amorphous InGaZnO4 of low density (5.53 g/cm³), O atom (neighbours Ga at 1.81 Å (which has 4 O), Zn at 2.11 Å (4 O), In at 2.24 Å (4 O), In at 2.49 Å (5 O); 2.14 Å from the defect) at an O vacancy (charge +2; the missing O was bonded to 2 In and 1 Ga; nearest metals In at 2.2 Å, Ga at 2.3 Å, In at 2.4 Å, In at 3.3 Å and Ga at 3.6 Å); LAK ΔSCF on r²SCAN geometries (remark: not checked against measurements; a learned potential made the glass; without the cell's charged background, about 0.2 eV higher per unit of positive charge); ΔEB(O 1s) with respect to the pristine-film O average: 0.99 eV